First-principles data

| Formula | Case | Functional | Remark | Result |
|---|---|---|---|---|
| bare Mo(110) | reaction BuPO3H2 → O2P(OH)Bu* + H* (by O-H scission; BuPO3H2 = butylphosphonic acid), 1.12 nm² cell | r2SCAN+rVV10 | this method missed its lab check on barriers | activation energy E_a referenced to the adsorbed state 0.14 eV; saddle-point energy relative to the isolated reactants -1.88 eV |
| amorphous hydrogenated silicon carbonitride (a-SiCN:H) containing 39 at.% hydrogen (Si36N22C28H54 model) | reaction Si-C + HCl → Si-Cl + H-C of one molecule with one Si-C bond, for the bond with the lowest-energy transition state found | rev-vdW-DF2 on r2SCAN+rVV10 geometries | barely checked against measurements; the glass is a bond-switching model; probably about 0.2 eV too low, to judge by coupled cluster on molecules; the molecule may have easier ways to react | reaction barrier measured from the molecule's most stable state beside the bond 0.29 eV |
| Si(100)(2×1)-H, one H atop each dimer atom | etch step H2O2(g) → H2O (near the surface, with no covalent bond to it) + O (on its neighbour Si and the site's own Si), with the surface's Si-Si (the named bond) parted (the first reaction of H2O2 near the Si-Si back bond of (*Si)SiF3; once the site has reacted with 2 HF), in-plane supercell area: 1.18 nm2 | RPBE//r2SCAN+rVV10 | r2SCAN+rVV10 missed its lab check on barriers; another bond may react more easily | activation energy E_a, referenced to the adsorbed state 0.66 eV; ΔE_TS (relative to the separated reactants) 0.79 eV; reverse barrier 5.64 eV; effective activation energy E_a,eff (largest uphill climb from any state to a later one) 0.79 eV |
| otherwise bare Si(001)-2×1 with one C atom in the nearest like top site that isn't bonded to the site | reaction GeH3* → GeH2* + H* (decomposition of an adsorbed fragment; the group's H moves to a surface Si atom that is three or more bonds from its site, and its Ge atom bonds to a surface Si atom that is bonded to its site) at the two atoms of one dimer (Si-GeH3 and Si-H), 2.36 nm² simulation cell | HSE06-D3(BJ)//r2SCAN+rVV10 | r2SCAN+rVV10 missed its lab check on barriers; a bare dimer is flat rather than buckled in some state; a higher saddle may lie on the way; a spin crossing wasn't calculated; a structure isn't fully relaxed | energy barrier 0.86 eV; reverse barrier 0.84 eV |
| non-crystalline Si3N4 with 4.3 surface NH2 and 4.3 surface NH per square nanometer | reaction N-H* + GeCl4 → N-GeCl3* + HCl, 1.16 nm² periodic slab model | optB88-vdW//r2SCAN+rVV10 | r2SCAN+rVV10 missed its lab check on barriers; includes a surface proton's move; its edge-sharing tetrahedra may be unusually reactive; one patch of a glass that a learned potential made; the slab has a lower form | activation energy E_a referenced to the adsorbed state 0.75 eV |
| α-cristobalite SiO2(101) with single silanols (one OH per surface Si) at 4.9 per nm² | reaction O-WF5* + H2O + H2O → O-WF4(OH)* + HF + H2O (co-reactant's ligand exchange; following O-H* + WF6 → O-WF5* + HF; the grafted W is bonded to one O of the surface), 1.63 nm² simulation cell | HSE06-D3(BJ)//r2SCAN+rVV10 | r2SCAN+rVV10 missed its lab check on barriers | E_a (relative to the adsorbed state) 0.98 eV; energy of the transition state above the separated reactants -0.40 eV; backward barrier from the adsorbed products 0.95 eV; overall activation energy, largest rise from any state to a later one, with desorption included 1.39 eV |
| H-covered Si(001)-2×1, with one Ga atom as the first atom's partner in its dimer | reaction H* + H* → H2(g) (recombinative desorption) at neighbouring atoms of two dimers in one row (Si-H and Si-H), no H on Ga, 2.36 nm² cell | RPBE//r2SCAN+rVV10 | r2SCAN+rVV10 missed its lab check on barriers | energy barrier 2.06 eV; backward barrier from the adsorbed products 0.00 eV; overall activation energy, largest rise from any state to a later one, with desorption included 2.06 eV |
| Cl-covered Si0.5Ge0.5(001)-2×1, coherently strained to Si (−2.0% in-plane strain) | reaction H(g) + Cl* → HCl(g) (abstraction by a radical) at a surface Si atom, 2.36 nm² simulation cell | HSE06-D3(BJ)//r2SCAN+rVV10 with a ωB97M-V cluster correction | r2SCAN+rVV10 missed its lab check on barriers; one random arrangement of the alloy | E_a (relative to the adsorbed state) 0.50 eV; energy of the transition state above the separated reactants 0.53 eV; backward barrier from the adsorbed products 1.09 eV; overall activation energy, largest rise from any state to a later one, with desorption included 0.53 eV |
| clean (0001) surface of Ru | reaction SiH2Cl* → SiH2* + Cl* (further dissociation; following SiH2Cl2 → SiH2Cl* + Cl*; the grafted Si is bonded to three Ru of the surface), 1.01 nm² simulation cell | RPBE//r2SCAN+rVV10 | not checked against measurements; a ligand had already left the adsorbed group, unlike in the equation; the starting fragment isn't quite the equation's | energy barrier 0.53 eV; reverse barrier 0.40 eV |
| a-HfO2 with a surface OH coverage of 6.7 per nm² | reaction CH3O3S* + H* → MeSO3H at a full inhibitor layer of methanesulfonic acid (bound by MeSO3H + OH* → CH3SO3* + H2O; 4.2 per nm²), 1.19 nm² periodic slab model | ωB97M-V//r2SCAN+rVV10 | r2SCAN+rVV10 missed its lab check on layers' densities and losses; a higher saddle may lie on the way; one patch of a glass that a learned potential made | energy barrier 1.39 eV |
| bare bixbyite In2O3(111) | reaction SiMe3(NMe2) → SiMe3* + NMe2* (dissociative adsorption), 1.78 nm² simulation cell | HSE06-D3(BJ)//r2SCAN+rVV10 | r2SCAN+rVV10 missed its lab check on barriers | E_a (relative to the adsorbed state) 0.61 eV; energy of the transition state above the separated reactants -0.83 eV; reverse barrier 1.33 eV; maximum uphill energy along the reaction pathway, from any state to any later one 0.61 eV |
| amorphous Al2O3 with 7.2 OH per nm² | reaction OH* + Hthd → thd* + H2O (Hthd = 2,2,6,6-tetramethyl-3,5-heptanedione (enol)), 2.22 nm² cell | r2SCAN+rVV10 | this method missed its lab check on barriers; one patch of a glass that a learned potential made; the slab has a lower form | activation energy E_a referenced to the adsorbed state 0.50 eV; saddle-point energy relative to the isolated reactants -0.97 eV |
| bare W(110) | reaction Mo(PhEt)2 → C16H19Mo* + H* (by C-H scission; Mo(PhEt)2 = bis(ethylbenzene)molybdenum) at a full inhibitor layer of butanethiol (bound by BuSH → C4H9* + S* + ½ H2; 2.7 per nm²), 1.48 nm² cell | r2SCAN+rVV10 | not checked against measurements; an unconfirmed saddle; the inhibitors move aside, over an unknown barrier | activation energy E_a referenced to the adsorbed state 1.61 eV |
| H-terminated Si0.25Ge0.75(001)-(2×1) apart from the reaction site | reaction Si2H6(g) → SiH3* + SiH3* (dissociative adsorption) at the two atoms of one dimer (bare Si and bare Si), 2.51 nm² simulation cell | RPBE//r2SCAN+rVV10 | r2SCAN+rVV10 missed its lab check on barriers; one random arrangement of the alloy | E_a (relative to the adsorbed state) 0.56 eV; energy of the transition state above the separated reactants 0.71 eV; reverse barrier 2.55 eV; maximum uphill energy along the reaction pathway, from any state to any later one 0.71 eV |
| monoclinic ZrO2(-111), hydroxylated (4.5 bridging OH per nm²) | reaction Ru(dmbd)(CO)3 → Ru(dmbd)(CO)2* + CO (Ru(dmbd)(CO)3 = tricarbonyl(2,3-dimethylbutadiene)ruthenium), 1.33 nm² periodic slab model | HSE06-D3(BJ)//r2SCAN+rVV10 | r2SCAN+rVV10 missed its lab check on barriers | activation energy E_a referenced to the adsorbed state 1.57 eV; saddle-point energy relative to the isolated reactants 0.45 eV |
| clean Si(001)-2×1, with its top layer of Ge | reaction P (adatom) + Ge (top layer) → P (top layer) + Ge (adatom) (an adatom's exchange into the top layer), 2.36 nm² cell | r2SCAN+rVV10 | not checked against measurements | energy barrier 0.78 eV; reverse barrier 1.08 eV |
| Cu(110) (clean surface) | reaction BuSH → SBu* + H* (by S-H scission; BuSH = butanethiol), 1.08 nm² periodic slab model | optB88-vdW//r2SCAN+rVV10 | r2SCAN+rVV10 missed its lab check on barriers | activation energy E_a referenced to the adsorbed state 0.33 eV; saddle-point energy relative to the isolated reactants -0.77 eV |
| dimerized Ge(100)-(2×1) with one terminal Ge-H bond per dimer atom | etch step (*Ge)2(*GeH)GeH + HF(g) + H2O(g) → (*Ge)(*GeH)GeHF + *GeH + H2O(g) (HF breaking the Ge-Ge back bond, with H2O as the proton's relay), lateral cell size: 1.28 nm² | r2SCAN+rVV10 | this method missed its lab check on barriers | forward barrier from the adsorbed state 1.82 eV; ΔE_TS vs. isolated reactants 0.97 eV; backward barrier from the surface-bound products 1.08 eV |
| clean Ge(001)-(2×1) | reaction AsH3(g) → AsH2* + H* (dissociative adsorption; AsH2 goes to the Ge atom and H to the Sn atom) at the two atoms of one dimer (bare Ge and bare Sn), 2.56 nm² simulation cell | r2SCAN+rVV10 | this method missed its lab check on barriers | E_a (relative to the adsorbed state) 0.90 eV; energy of the transition state above the separated reactants 0.03 eV; reverse barrier 1.42 eV |
| hydroxyl-covered wurtzite ZnO(0001) (bridging OH coverage 5.6 nm⁻²) | reaction MoO2Cl2 → MoO2Cl* + Cl*, 1.08 nm² periodic slab model | HSE06-D3(BJ)//r2SCAN+rVV10 | r2SCAN+rVV10 missed its lab check on barriers; a higher saddle may lie on the way; a lower path may exist; includes a rearrangement of the surface; other bonds change too; the polar slab has an unscreened field | activation energy E_a referenced to the adsorbed state 0.22 eV |
| otherwise unpassivated GaAs(110) surface | reaction PH2* → PH* + H* (decomposition of an adsorbed fragment; the group's H moves to a surface As atom that is three or more bonds from its site, and its P atom bonds to a surface Ga atom that is two bonds from its site) at two bonded surface atoms (Ga-PH2 and As-H), 1.35 nm² simulation cell | r2SCAN+rVV10 | this method missed its lab check on barriers | energy barrier 1.80 eV; reverse barrier 0.42 eV |
| TiN(111), with a full layer of O in the places of the next N, and H on one O in three | reaction O-H* + HfCp2Me2 → O-Hf(C5H5)2Me* + CH4 (HfCp2Me2 = bis(cyclopentadienyl)dimethylhafnium), 0.93 nm² cell | optB88-vdW//r2SCAN+rVV10 | r2SCAN+rVV10 missed its lab check on barriers; a higher saddle may lie on the way | activation energy E_a referenced to the adsorbed state 0.80 eV; saddle-point energy relative to the isolated reactants -0.29 eV |
| amorphous phase of Hf2Si2O5N2 | reaction Hf-O + H2O → Hf-OH + H-O of one molecule with one Hf-O bond, for the bond with the lowest-energy transition state found | r2SCAN on r2SCAN+rVV10 geometries | barely checked against measurements; a learned potential made the glass; probably about 0.2 eV too low, to judge by coupled cluster on molecules; the search is unsure in glasses with a metal; the attacked bond doesn't fully break | reaction barrier measured from the molecule's most stable state beside the bond 0.79 eV |
| bare anatase TiO2 (101) slab | etch step CCl4(g) → CCl3 (near the surface, with no covalent bond to it) + Cl (on 1 Ti), where the CCl3 is held as a cation (CCl4 breaking its C-Cl bond), in-plane supercell area: 1.16 nm2 | rev-vdW-DF2//r2SCAN+rVV10 | not checked against measurements; the saddle may be that of another motion | activation energy E_a, referenced to the adsorbed state 1.21 eV; ΔE_TS (relative to the separated reactants) 0.75 eV; reverse barrier 0.18 eV; effective activation energy E_a,eff (largest uphill climb from any state to a later one) 1.21 eV |